Compound, Symmetry, Case, observed, Method, Remark, Theoretical smallest direct gap [eV]
MgGa2GeN4, I-42m, -0.5% uniaxial strain along [001], -, DFT-PBEsol, -, 2.107
CaLa₂O₆Sn, R3, -, -, HISS+SOC, -, 6.710
AlAs₆In₅, P3m1, -, -, HISS, -, 1.138
CuLuO₂, P6₃/mmc, "(101̄0)-plane biaxial strain: -1.5%, cell clamped out of plane", -, DFT-r2SCAN, -, 3.012
calcium nitride (Ca₃N₂), P3̄m1, biaxially strained by +2.4% in the (101̄0) plane, "unstrained Ca3N2 (α, anti-bixbyite, Ia-3): band gap = 1.55 eV", GW (G0W0@r2SCAN), -, 2.750
Hg₃Te₄Zn, R3m, fixed CdHg₃Te₄ cell, -, revM06, -, 1.382
BaClPSr, P3m1, -, -, LDA (VWN), -, 1.426
ClLuMoO₄, P1̄, biaxially strained by +1% in the (001) plane, -, DSH+SOC, -, 5.642
AsGa₃P₂, Imm2, -, -, MGGAC, -, 2.465
GeMg₂N₄Si, I4̄, -, -, DFT (LDA), -, 3.797
AsB₅P₃Sb, R3m, -, -, DFT-r2SCAN, -, 1.881
Ag₄Cl₂CuN, Immm, -, -, DFT-r2SCAN, doubtful: the gap is so narrow that the bands may be crossed or inverted, 1.522